Calculated properties

Crystal & Space group & System & Functional & Formation energy [eV per atom] & experiment \\
\hline
Dy6Ge2SiS14 & P3 & - & r2SCAN & -1.73 & - \\
ordered AlSb$_{0.5}$As$_{0.5}$ & P$\bar{4}$m2, tetragonal & - & r2SCAN+rVV10 & -0.39 & - \\
Be$_3$V & P6$_3$/mmc, hexagonal & - & r2SCAN & -0.10 & - \\
TiSrBaO$_4$ & P4/nmm, tetragonal & - & r2SCAN & -3.30 & TiSrBaO4 (phase not stated): formation enthalpy -2276.1 kJ/mol \\
BiBO$_3$ & P2$_1$2$_1$2$_1$, orthorhombic & - & HSEsol & -1.90 & - \\
TiCr$_2$FeCa$_2$O$_8$ & Pmn2$_1$, orthorhombic & - & r2SCAN & -2.73 & - \\
Li2SrBr4 & P-1 & - & r2SCAN & -2.01 & - \\
Pt$_5$RuNi$_6$ & P4/mmm, tetragonal & - & r2SCAN & -0.07 & - \\
Sc$_8$ZnMg$_3$Se$_{16}$ & P2/m, monoclinic & - & r2SCAN+rVV10 & -1.73 & - \\
Cu$_3$MnSb$_2$ & P4mm, tetragonal & - & r2SCAN & -0.01 & - \\
MnNi$_{16}$Si$_7$O$_{32}$ & P$\bar{4}$2m, tetragonal & - & r2SCAN+U & -1.96 & - \\
YTaN2 & P63/mmc & - & r2SCAN & -1.64 & - \\
Al$_2$Ni$_8$Si & P4/mmm, tetragonal & - & r2SCAN & -0.41 & - \\
LiCu3Zr2O6 & P63/mcm & - & r2SCAN & -2.28 & - \\
WBa$_4$N$_4$ & C2/c, monoclinic & - & r2SCAN & -0.91 & - \\
Ta$_7$ThLa$_7$SiO$_{32}$ & P1, triclinic & - & PBEsol & -3.28 & - \\
Zr$_9$C$_3$As$_4$N$_3$ & R3m, rhombohedral & - & r2SCAN & -1.24 & - \\
Sn2(OH)Cl2F3 & P1 & - & r2SCAN+rVV10 & -1.89 & - \\
Hf$_3$Ca$_2$Sr$_4$O$_{10}$S$_2$ & P2$_1$/c, monoclinic & - & r2SCAN & -3.35 & - \\
Ga7Ti8SbO28 & P1 & - & HSE06 & -2.51 & - \\
TiCaO$_3$ & R$\bar{3}$, rhombohedral & - & r2SCAN & -3.40 & TiCaO3 (Pnma): formation enthalpy -1660.6 kJ/mol (298 K) \\
V$_2$LaSrKO$_8$ & R3m, rhombohedral & - & r2SCAN & -3.00 & - \\
ZnCaBa & Cmcm, orthorhombic & - & r2SCAN & -0.15 & - \\
Hf$_6$AlGe$_{16}$AsO$_{48}$ & P1, triclinic & treated as non-magnetic & r2SCAN & -2.25 & - \\
Cu$_3$Te$_2$ & P2$_1$/m, monoclinic & - & r2SCAN & -0.06 & - \\
Pd$_2$IrSb$_2$Te & Pnma, orthorhombic & - & r2SCAN & -0.33 & - \\
Zr$_3$TeO$_8$ & P1, triclinic & - & r2SCAN & -3.03 & - \\
Sn$_4$Sc$_4$Ba$_5$NaRb & I4mm, tetragonal & - & r2SCAN+rVV10 & -0.55 & - \\
Al$_2$Hf$_5$C$_3$ & R$\bar{3}$m, rhombohedral & - & r2SCAN & -0.85 & - \\
GeF2 & P212121 & - & r2SCAN & -2.18 & formation enthalpy -157.35 kcal/mol (298 K) \\
SnNi$_2$NaTe$_2$ & P$\bar{6}$m2, hexagonal & - & r2SCAN & -0.44 & - \\
AuBa$_3$O$_4$ & Pmma, orthorhombic & - & r2SCAN+rVV10 & -2.31 & - \\